Compound; Method; Remark; Theoretical Eg (with band tails) [eV]
amorphous aluminum silicon oxynitride (Si/(Al+Si) = 0.48, N/(N+O) = 0.38); hybrid DFT (HSE06); a learned potential made the glass; 4.247
amorphous Al57Si25Y18 oxide; hybrid DFT (HSE06); a learned potential made the glass; 5.299
amorphous Al48Si47Sr5 oxynitride with 23% N; hybrid DFT (HSE06); a learned potential made the glass; 4.655
a-Al0.52Ta0.35Si0.08Ti0.05O1.92; hybrid DFT (HSE06); a learned potential made the glass; 4.794
amorphous silicon scandium oxynitride (Sc/(Si+Sc) = 0.25, N/(N+O) = 0.4); DFT (r2SCAN); a learned potential made the glass; 3.224
a-Si0.49Ta0.45Al0.06O2.19; hybrid DFT (HSE06); a learned potential made the glass; 5.021
amorphous silicon aluminum oxynitride (Al/(Si+Al) = 0.2, N/(N+O) = 0.32); hybrid DFT (HSE06); a learned potential made the glass; 4.754
amorphous silicon titanium oxynitride (Ti/(Si+Ti) = 0.06, N/(N+O) = 0.3); hybrid DFT (HSE06); a learned potential made the glass; 3.461